First-principles data

We ran r2SCAN+rVV10 on a surface Al atom (bonded to 3 O, and to N of the adsorbate; 0.3 Å above the adsorbate-free surface's top heavy atom; one of 3 alike) beside intact adsorbed Zr(NEtMe)4 on bare (0001) surface of α-Al₂O₃ (coverage 0.73 per nm²) and found that its smallest bond length d(Al–O) is 1.71 Å, its longest Al-O bond distance is 1.78 Å and its Al–N(ads) bond length is 1.90 Å. We ran r²SCAN on RhAl (CsCl prototype), Σ3 (112)[11̄0] symmetric tilt grain boundary, W on Rh site (one solute atom per 0.87 nm²) (remark: not checked against measurements) and found that its Rice-Wang strengthening energy per solute atom (positive = strengthening, negative = embrittling), solute in its most stable site on either fracture surface is 0.82 eV, its change in work of separation per unit area (solute at its most stable site on either fracture surface) is 0.15 J/m2 and its ΔE_seg,surf vs substitutional site in bulk RhAl, most stable site on either fracture surface, negative if bound is 0.30 eV. We ran LC-ωPBE-D3(BJ)/SMD//B3LYP-D4 on Si–N bond rupture upon HF attack on the silicon nitride model compound Si(NHSiH₃)₂F-NHSiH₃ in aqueous media (3 further explicit waters, etchant at 1 mol/L, associative path) (remark: this method missed its lab check) and found that its ΔG(separated reactants → reactant complex) at 25 °C is 32.8 kJ mol⁻¹, its relative Gibbs free energy of TS1 (Si-F bond forming and 2 H transfers, 25 °C, separated reactants set to zero) is 52.4 kJ mol⁻¹, its Gibbs energy change from the separated reactants to the first intermediate (adduct) at 25 °C is 35.8 kJ mol⁻¹, its Gibbs free energy change from the separated reactants to the second intermediate, an adduct, at 25 °C is -5.1 kJ mol⁻¹, its Gibbs energy ΔG of the Si–N bond-breaking transition state TS3 at 25 °C referenced to infinitely separated reactants is 12.7 kJ mol⁻¹ and its Gibbs free energy of the product complex relative to the separated reactants at 25 °C is -17.6 kJ mol⁻¹. When the reaction O-H* + MoOCl4 → O-MoOCl3* + HCl on amorphous Ta₂O₅ surface bearing 4.7 OH groups per nm² (1.27 nm² cell) is calculated with rev-vdW-DF2//r2SCAN+rVV10 (remark: r2SCAN+rVV10 missed its lab check on barriers; a lower path may exist; a proton moves first, over the path's highest saddle; one patch of a glass that a learned potential made; the slab has a lower form), the transition-state energy of a proton's move on adsorption (relative to the separated reactants) is -1.07 eV. We ran r2SCAN+rVV10 on single Ni atom on freestanding 1H-WSe₂ monolayer with one Se vacancy in the top Se layer (where it lands from above) (remark: this method missed its lab check) and found that its vertical displacement from the sheet midplane, upward positive is 1.64 Å. When the gas-phase dissociation Sn(tBu)(NMe2) → Sn(NMe2) + tBu is calculated with PBE0-D3(BJ)//ωB97X-D3(BJ) (remark: not checked against measurements), the bond dissociation energy at 0 K is 1.77 eV. We ran r2SCAN+rVV10 on Al₀.₈₃Sc₀.₁₇N (wurtzite), In content 16.7% of cation sites (stress-free, one quasi-random Al32Sc8In8N48 cell) and found that its density is 4.154 g/cm3, its effective polar phonon frequency perpendicular to c is 599 cm^-1 and its c-axis effective polar phonon wavenumber is 528 cm^-1. When a freestanding NW (wire axis ∥ [010], D = 0.43 nm) of orthorhombic NiSi (Pnma, #62) (4 atoms per repeat, as Ni2Si2) is calculated with r²SCAN (remark: not checked against measurements), the formation energy per atom relative to the parent bulk crystal at 0 K is 1.583 eV atom⁻¹ and the surface excess energy based on nominal area at 0 K is 2.27 J/m2. We ran LAK on r2SCAN geometries on an O atom (neighbours Ga at 1.98 Å (which has 5 O), Zn at 2.01 Å (4 O), In at 2.11 Å (5 O), In at 2.53 Å (6 O); 2.36 Å from the defect) at interstitial H (charge 0; as H on metal; nearest metals Zn at 1.7 Å, Ga at 2.4 Å, In at 2.7 Å, Zn at 2.8 Å and Ga at 2.9 Å) in amorphous-phase InGaZnO₄ (remark: a learned potential made the glass; the structure isn't a minimum in HSE06; this form is never the stable one in HSE06) and found that its s-channel spin population in the atom's projector augmented-wave sphere is 0.008 electrons and its p component of the local spin magnetization in the PAW sphere is 0.152 electrons. When Cu at an interstitial site (Cuᵢ) in orthorhombic ZrO₂ (Pca2₁, #29) is calculated with DD-RSH-CAM (remark: a lower state may be missing; the carriers may be the host's own; this method missed its lab check on levels), the emission FWHM at 300 K for hole capture in charge state +1 is 0.78 eV. We ran ωB97X-D3(BJ) on gaseous Co(EtCp) (name: (ethylcyclopentadienyl)cobalt) and found that its Hirshfeld charge of the cobalt atom is 0.23 e, its Hirshfeld charge of the ethylcyclopentadienyl group is -0.23 e, its Hirshfeld spin density on Co is 1.88 and its Hirshfeld spin population on the ethylcyclopentadienyl ligand is 0.12. When the reaction Rh(CH2CHCHCH2)* → Rh(CH2CHCHCH)* + H* on Rh(111) is calculated with optB88-vdW//rev-vdW-DF2 (remark: the same calculation in rev-vdW-DF2 missed its lab check), the activation energy from the adsorbed reactant is 0.59 eV. When cleavage on the (101) plane of MoSi2 (I4/mmm) (C11b structure, cut between atomic planes 0.98 Å apart, with Si outermost on both sides) is calculated with r²SCAN, the cleavage stress σ at an opening of 1.05 Å (unrelaxed) is 28.7 GPa, the cleavage stress σ at an opening of 1.4 Å (unrelaxed) is 15.1 GPa, the cleavage stress σ at an opening of 1.9 Å (unrelaxed) is 6.12 GPa, the cleavage stress σ at an opening of 2.6 Å (unrelaxed) is 2.38 GPa and the cleavage stress σ at an opening of 3.6 Å (unrelaxed) is 0.74 GPa. We ran scalar-relativistic CCSD(T) on the F–Cd pair (neutral atoms, isolated) (lowest electronic state found, head-on collision, by centre-of-mass energy) (remark: not checked against measurements) and found that its minimum internuclear distance at a collision energy of 1 eV is 1.560 Å, its minimum internuclear distance at a collision energy of 3 eV is 1.491 Å, its minimum internuclear distance at a collision energy of 10 eV is 1.349 Å, its minimum internuclear distance at a collision energy of 30 eV is 1.164 Å, its minimum internuclear distance at a collision energy of 100 eV is 0.914 Å and its minimum internuclear distance at a collision energy of 300 eV is 0.687 Å. We ran r²SCAN on Li on Ga's site next to N on O's site in β-Ga2O3 (C2/m) (in its lowest form at each charge) (remark: the supercell may bias an open shell's anisotropy; not checked against measurements) and found that its ∂E^f/∂ε_biax, (001) plane, tensile ε > 0, q = +2, EF = VBM is -127 meV/% and its dE^f/dε under [100] uniaxial tension, charge state +2, EF = EV is -57 meV/%. When a C atom (in CH3Al; bonded to 3 H and Al) of reacted AlHMe2 (split into CH4Al (on Ru) and CH3 (on Ru)) on bare Ru(0001) (coverage 0.99 per nm²) is calculated with r2SCAN+rVV10 (remark: other products may be lower), the C–H bond length is 1.09 Å, the C–Al bond length is 1.95 Å and the height above the topmost non-hydrogen atom of the adsorbate-free surface is 3.9 Å. When the gas-phase ligand exchange SiHCl3 + Zn(C2H5)2 → SiCl3CH2CH3 + ZnH(C2H5) is calculated with PW6B95-D3(BJ) on a saddle from the learned potential OrbMol-v2 (remark: not checked against measurements; DFT didn't confirm this saddle), the relative electronic energy ΔE of the singlet TS (separated reactants as zero) is 267.8 kJ mol⁻¹. When Ni at an interstitial site (Niᵢ) in ferroelectric LiTaO₃ is calculated with G0W0 from r2SCAN + r2SCAN relaxation energies (remark: a lower state may be missing; less sure for a partly filled d or f shell; a charge may not be stable; the host's gap is unsure; a doubtful quasiparticle; not converged with the cell's size; not checked against measurements), the transition level ε(4+/3+) measured from the VBM is 1.80 eV. We ran harmonic transition-state theory on RPBE//rev-vdW-DF2 on the reaction MoH2(EtCp)2* → MoH2(EtCp)* + (EtCp)* on Mo(110) (remark: it probably has a faster way to split) and found that its log10(kf/s⁻¹) at 200 °C is 8.1, its log10(kf/s⁻¹) at 300 °C is 8.9, its log10(kf/s⁻¹) at 400 °C is 9.5, its log10 kb (s⁻¹ per site, unit coverages) at 300 °C is 2.6 and its reactive sticking coefficient at 300 °C (log10) is 0.0. We ran scalar-relativistic r2SCAN on the Rb–Hg pair (neutral atoms, isolated) (lowest electronic state found, relative to the separate atoms) (remark: not checked against measurements) and found that its interatomic potential energy U(r) at r = 0.8 Å is 670.0 eV, its interatomic potential energy U(r) at r = 0.9 Å is 413.4 eV, its interatomic potential energy U(r) at r = 1 Å is 260.0 eV, its interatomic potential energy U(r) at r = 1.1 Å is 167.6 eV, its interatomic potential energy U(r) at r = 1.2 Å is 110.6 eV and its interatomic potential energy U(r) at r = 1.3 Å is 74.41 eV. We ran ωB97X-D3(BJ) on gaseous CFBrI⁺ (singlet, cation of: bromofluoroiodomethyl radical) and found that its Hirshfeld charge of the carbon atom is 0.15 e, its Hirshfeld charge of the fluorine atom is 0.07 e, its Hirshfeld charge of the bromine atom is 0.33 e and its Hirshfeld charge of the iodine atom is 0.44 e. We ran ωB97M(2)//PBE0-D3(BJ) on the gas-phase reaction Si2Cl6 + HF → SiFCl3 + SiHCl3 (remark: not checked against measurements; the barrier from the reactants' complex may be much higher) and found that its enthalpy of activation, ΔH‡, at T = 298 K for a single step, with separated reactants as the zero of enthalpy is 179.9 kJ mol⁻¹. We ran LAK ΔSCF on r2SCAN geometries on a Ga atom (neighbours O at 1.83, 1.85 and 1.90 Å; H at 1.57 Å; nearest metal Zn at 3.05 Å; 1.57 Å from the defect) at an O vacancy holding two H (charge +2; as one H on metal and a hydroxyl; the missing O was bonded to 1 In, 1 Ga and 1 Zn; nearest metals Ga at 2.1 Å, Zn at 2.5 Å, In at 2.7 Å, Zn at 3.3 Å and Ga at 3.5 Å) in amorphous 1:3:6 indium-gallium-zinc oxide (remark: not checked against measurements; a learned potential made the glass; without the cell's charged background, about 0.2 eV higher per unit of positive charge) and found that its Ga 2p core-level binding energy shift relative to the Ga average in the defect-free film is 0.13 eV. When cyclo[C(CH₂CH₃)(SiCl)CHCHCHCH](ads) → cyclo[C(CH₂CH₃)(Si)CHCHCHCH](ads) + Cl(ads) over Si-terminated CoSi₂ (111) is calculated with harmonic transition-state theory on rev-vdW-DF2 (remark: this method missed its lab check on barriers; the saddle has no imaginary mode on a rigid slab; a lower path, on which other bonds change too, may exist; the barrier may be too low, as DFT didn't follow the whole path), the log10(kf/s⁻¹) at 200 °C is 3.1, the log10(kf/s⁻¹) at 300 °C is 4.8, the log10(kf/s⁻¹) at 400 °C is 6.0 and the log10 kb (s⁻¹ per site, unit coverages) at 300 °C is 3.6. We ran r2SCAN+rVV10//rev-vdW-DF2 on the reaction C2H2* → 2 CH* on Si-terminated IrSi(011) (axes b < a < c) (remark: the same calculation in rev-vdW-DF2 missed its lab check; a much lower path may exist) and found that its activation energy from the adsorbed reactant is 2.37 eV and its transition-state level on the energy profile, with the gas-phase reactant as zero is -0.23 eV. We ran PBE0-D3(BJ)//ωB97X-D3(BJ) on the reaction MoHF(g) + e⁻ → MoF⁺(g) + H⁻(g) + e⁻ (remark: not checked against measurements) and found that its thermodynamic threshold (T = 0 K) is 9.94 eV. We ran ωB97M(2)//PBE0-D3(BJ) on the gas-phase reaction CuCl(C2Me2) → CuCl + butyne (C2Me2: 2-butyne, butyne: 2-butyne) (remark: this method missed its lab check) and found that its bond dissociation enthalpy (BDE) at 298 K is 191.9 kJ mol⁻¹. We ran ωB97X-D3(BJ) on gaseous NC4H8 (name: the neutral radical of the pyrrolidino ligand) and found that its zero-point energy correction is 3.161 eV. When the N-N pair (N_O–N_O) in monoclinic HfO₂ (P2₁/c, #14) (charge +1, spin 1/2, on the O site with 3 Hf at a mean 2.08 Å and the O site with 3 Hf at a mean 2.08 Å, about C1 symmetry, nucleus: Hf with 6 O at 2.05 to 2.25 Å and 1 N at 2.19 Å, 2.19 Å from the atom with the most spin) is calculated with PBEsol on HSE06 geometries (remark: the isotropic part lacks core polarization), the ¹⁷⁷Hf Fermi contact hyperfine interaction is -7.04 MHz and the ¹⁷⁷Hf anisotropic hyperfine parameter b (A∥ = a + 2b) is 0.79 MHz. When H₃O⁺-promoted acid hydrolysis of the Si-Br bond of the halogen-etched Si model cluster SiH₂(SiH₃)-Br in water (3 further explicit waters, etchant at 1 mol/L, associative path) is calculated with ωB97M-V/SMD//B3LYP-D4 (remark: this method missed its lab check; probably too high, as the hydronium must stay beside the bond), the electronic complexation energy (reactant complex minus separated reactants) is -22.1 kJ mol⁻¹, the electronic energy ΔE of the addition intermediate referenced to the free reactants is -22.4 kJ mol⁻¹, the ΔE(TS2, Si–Br cleavage + H transfer) vs. separated reactants is -9.7 kJ mol⁻¹ and the electronic energy of the exit-channel complex relative to the separated-reactant asymptote is -19.5 kJ mol⁻¹. We ran LAK on r2SCAN geometries on an In atom (bonded to 6 O; 3.93 Å from the defect) at an O vacancy holding one H (charge -1; as H on metal; the missing O was bonded to 2 In and 1 Ga; nearest metals Ga at 1.8 Å, In at 2.2 Å, In at 2.4 Å, Ga at 3.4 Å and Zn at 3.5 Å) in amorphous 3:1:2 indium-gallium-zinc oxide (remark: such values missed their lab check, which had only other elements; a learned potential made the glass; it may ionize in a larger cell; metals trap two of the electrons, and in HSE06 such forms are almost never as stable as charge +1; the sign means little, as η is near 1) and found that its ¹¹⁵In quadrupolar coupling constant C_Q is -255 MHz. We ran optB88-vdW//rev-vdW-DF2 on dissociation of adsorbed AlClF into AlF* and Cl* on Al-terminated RuAl(100) (remark: the same calculation in rev-vdW-DF2 missed its lab check) and found that its activation energy from the adsorbed reactant is 0.34 eV.